{"compound": "rhombohedral KSnSb", "space_group": "R-3m, #166", "method": "r2SCAN+rVV10", "electron DOS mass [m_0]": 1.05, "electron effective mass in the lightest direction [m_0]": 0.23, "electron effective mass in the heaviest direction [m_0]": 0.57, "energy separation to the next conduction band at the CBM [eV]": 0.65, "valence-band DOS effective mass [m_0]": 0.85, "smallest principal effective mass of holes [m_0]": 0.14}
{"compound": "cubic NaAg3Br4", "space_group": "Pm-3m, #221", "method": "r2SCAN+rVV10", "electron DOS mass [m_0]": 0.23, "electron effective mass in the lightest direction [m_0]": 0.23, "electron effective mass in the heaviest direction [m_0]": 0.23, "energy separation to the next conduction band at the CBM [eV]": 0.78, "valence-band DOS effective mass [m_0]": 2.56, "smallest principal effective mass of holes [m_0]": 0.77}
{"compound": "LiCaSb", "space_group": "Pnma", "method": "r2SCAN+rVV10", "electron DOS mass [m_0]": 0.89, "electron effective mass in the lightest direction [m_0]": 0.25, "electron effective mass in the heaviest direction [m_0]": 1.07, "energy separation to the next conduction band at the CBM [eV]": 0.59, "valence-band DOS effective mass [m_0]": 0.35, "smallest principal effective mass of holes [m_0]": 0.15}
{"compound": "tetragonal SrHBr", "space_group": "P4/nmm, #129", "method": "r2SCAN+rVV10", "electron DOS mass [m_0]": 0.53, "electron effective mass in the lightest direction [m_0]": 0.44, "electron effective mass in the heaviest direction [m_0]": 0.82, "energy separation to the next conduction band at the CBM [eV]": 0.78, "valence-band DOS effective mass [m_0]": 1.08, "smallest principal effective mass of holes [m_0]": 0.46}
{"compound": "delafossite CuFeO2", "space_group": "R-3m, #166", "method": "r2SCAN+U", "electron DOS mass [m_0]": 2.66, "minimum CB to CB+1 separation ΔE_min around the CBM [eV]": 0.07, "electron effective mass in the lightest direction [m_0]": 1.61, "electron effective mass in the heaviest direction [m_0]": 2.37, "energy separation to the next conduction band at the CBM [eV]": 0.15, "valence-band DOS effective mass [m_0]": 11.82}
{"compound": "monoclinic SrSnS2", "space_group": "Pm, #6", "method": "r2SCAN+rVV10", "electron DOS mass [m_0]": 0.39, "electron effective mass in the lightest direction [m_0]": 0.16, "electron effective mass in the heaviest direction [m_0]": 0.46, "energy separation to the next conduction band at the CBM [eV]": 1.34, "valence-band DOS effective mass [m_0]": 0.43, "smallest principal effective mass of holes [m_0]": 0.15}
{"compound": "orthorhombic AlAsSe3", "space_group": "Cmc21, #36", "method": "r2SCAN+rVV10", "electron DOS mass [m_0]": 0.74, "electron effective mass in the lightest direction [m_0]": 0.19, "electron effective mass in the heaviest direction [m_0]": 1.01, "energy separation to the next conduction band at the CBM [eV]": 0.60, "valence-band DOS effective mass [m_0]": 1.33, "smallest principal effective mass of holes [m_0]": 0.34}
{"compound": "YInS2", "space_group": "R-3m", "method": "r2SCAN+rVV10", "electron DOS mass [m_0]": 2.29, "electron effective mass in the lightest direction [m_0]": 0.73, "electron effective mass in the heaviest direction [m_0]": 1.19, "energy separation to the next conduction band at the CBM [eV]": 0.16, "valence-band DOS effective mass [m_0]": 0.37, "smallest principal effective mass of holes [m_0]": 0.17}
{"compound": "rhombohedral SrSnN2", "space_group": "R-3m, #166", "method": "r2SCAN meta-GGA", "electron DOS mass [m_0]": 0.17, "electron effective mass in the lightest direction [m_0]": 0.17, "electron effective mass in the heaviest direction [m_0]": 0.18, "energy separation to the next conduction band at the CBM [eV]": 2.57, "valence-band DOS effective mass [m_0]": 1.47, "smallest principal effective mass of holes [m_0]": 0.38}
{"compound": "monoclinic CuSi2AsP2", "space_group": "Cc, #9", "method": "r2SCAN+rVV10", "electron DOS mass [m_0]": 1.03, "electron effective mass in the lightest direction [m_0]": 0.34, "electron effective mass in the heaviest direction [m_0]": 0.46, "energy separation to the next conduction band at the CBM [eV]": 0.37, "valence-band DOS effective mass [m_0]": 0.73, "smallest principal effective mass of holes [m_0]": 0.15}
{"compound": "orthorhombic AlPS4", "space_group": "I222, #23", "method": "r2SCAN meta-GGA", "electron DOS mass [m_0]": 1.09, "r2SCAN conduction-band effective mass in the lightest direction [m_0]": 0.68, "electron effective mass in the heaviest direction [m_0]": 2.04, "energy separation to the next conduction band at the CBM [eV]": 1.48, "valence-band DOS effective mass [m_0]": 3.00, "smallest principal effective mass of holes [m_0]": 1.30}
{"compound": "HgWO4", "space_group": "P2/c", "method": "r2SCAN meta-GGA", "electron DOS mass [m_0]": 2.63, "electron effective mass in the lightest direction [m_0]": 0.48, "electron effective mass in the heaviest direction [m_0]": 3.87, "energy separation to the next conduction band at the CBM [eV]": 1.19, "valence-band DOS effective mass [m_0]": 2.47, "smallest principal effective mass of holes [m_0]": 0.52}
{"compound": "orthorhombic K2Sn2O3", "space_group": "Pmmn, #59", "method": "r2SCAN meta-GGA", "electron DOS mass [m_0]": 0.70, "electron effective mass in the lightest direction [m_0]": 0.28, "electron effective mass in the heaviest direction [m_0]": 1.03, "energy separation to the next conduction band at the CBM [eV]": 0.05, "valence-band DOS effective mass [m_0]": 0.27, "smallest principal effective mass of holes [m_0]": 0.21}
{"compound": "trigonal Zn2P2Se6", "space_group": "P-31m, #162", "method": "r2SCAN meta-GGA", "electron DOS mass [m_0]": 0.21, "electron effective mass in the lightest direction [m_0]": 0.15, "electron effective mass in the heaviest direction [m_0]": 0.46, "energy separation to the next conduction band at the CBM [eV]": 1.06, "valence-band DOS effective mass [m_0]": 1.01, "smallest principal effective mass of holes [m_0]": 0.42}
{"compound": "BiS2", "space_group": "C2/m", "method": "r2SCAN+D4", "electron DOS mass [m_0]": 0.962, "electron effective mass in the lightest direction [m_0]": 0.339, "electron effective mass in the heaviest direction [m_0]": 1.793, "energy separation to the next conduction band at the CBM [eV]": 0.77, "valence-band DOS effective mass [m_0]": 1.024, "smallest principal effective mass of holes [m_0]": 0.27}
{"compound": "tetragonal Tl2PdI4", "space_group": "P4/mmm, #123", "method": "r2SCAN+rVV10", "electron DOS mass [m_0]": 0.70, "electron effective mass in the lightest direction [m_0]": 0.38, "electron effective mass in the heaviest direction [m_0]": 2.86, "energy separation to the next conduction band at the CBM [eV]": 2.87, "valence-band DOS effective mass [m_0]": 0.51, "smallest principal effective mass of holes [m_0]": 0.35}
{"compound": "Gd2S3-type Y2O3", "method": "r2SCAN meta-GGA", "electron DOS mass [m_0]": 0.69, "electron effective mass in the lightest direction [m_0]": 0.68, "electron effective mass in the heaviest direction [m_0]": 0.73, "energy separation to the next conduction band at the CBM [eV]": 0.82, "valence-band DOS effective mass [m_0]": 5.64, "smallest principal effective mass of holes [m_0]": 1.90}
{"compound": "monoclinic Ra2Pb(BO3)2", "space_group": "C2/m, #12", "method": "r2SCAN meta-GGA", "electron DOS mass [m_0]": 1.49, "electron effective mass in the lightest direction [m_0]": 0.64, "electron effective mass in the heaviest direction [m_0]": 1.71, "energy separation to the next conduction band at the CBM [eV]": 1.04, "valence-band DOS effective mass [m_0]": 3.02, "smallest principal effective mass of holes [m_0]": 0.63}
{"compound": "cubic Rb2NaTlBr6", "space_group": "Fm-3m, #225", "method": "r2SCAN+rVV10", "electron DOS mass [m_0]": 0.30, "electron effective mass in the lightest direction [m_0]": 0.32, "electron effective mass in the heaviest direction [m_0]": 0.32, "energy separation to the next conduction band at the CBM [eV]": 3.72, "valence-band DOS effective mass [m_0]": 6.98, "smallest principal effective mass of holes [m_0]": 1.84}
{"compound": "BaGeN2", "space_group": "Cmce", "method": "r2SCAN meta-GGA", "electron DOS mass [m_0]": 0.36, "electron effective mass in the lightest direction [m_0]": 0.28, "electron effective mass in the heaviest direction [m_0]": 0.49, "energy separation to the next conduction band at the CBM [eV]": 0.67, "valence-band DOS effective mass [m_0]": 2.08, "smallest principal effective mass of holes [m_0]": 0.81}
{"compound": "tetragonal AgFe2GaTe4", "space_group": "I-42m, #121", "method": "r2SCAN+rVV10", "electron DOS mass [m_0]": 0.95, "electron effective mass in the lightest direction [m_0]": 1.05, "electron effective mass in the heaviest direction [m_0]": 1.31, "energy separation to the next conduction band at the CBM [eV]": 0.21, "valence-band DOS effective mass [m_0]": 1.06, "smallest principal effective mass of holes [m_0]": 0.62}
{"compound": "tetragonal CuAlBr4", "space_group": "P-42c, #112", "method": "r2SCAN+rVV10", "electron DOS mass [m_0]": 0.33, "electron effective mass in the lightest direction [m_0]": 0.32, "electron effective mass in the heaviest direction [m_0]": 0.34, "energy separation to the next conduction band at the CBM [eV]": 1.27, "valence-band DOS effective mass [m_0]": 3.83, "smallest principal effective mass of holes [m_0]": 3.37}
{"compound": "LiBaP", "space_group": "P213", "method": "r2SCAN+rVV10", "electron DOS mass [m_0]": 2.93, "electron effective mass in the lightest direction [m_0]": 0.88, "electron effective mass in the heaviest direction [m_0]": 0.88, "energy separation to the next conduction band at the CBM [eV]": 0.20, "valence-band DOS effective mass [m_0]": 4.17, "smallest principal effective mass of holes [m_0]": 1.23}
{"compound": "rocksalt CaTe", "space_group": "Fm-3m, #225", "method": "r2SCAN meta-GGA", "electron DOS mass [m_0]": 0.97, "electron effective mass in the lightest direction [m_0]": 0.37, "electron effective mass in the heaviest direction [m_0]": 0.37, "energy separation to the next conduction band at the CBM [eV]": 2.09, "valence-band DOS effective mass [m_0]": 1.161, "smallest principal effective mass of holes [m_0]": 0.611}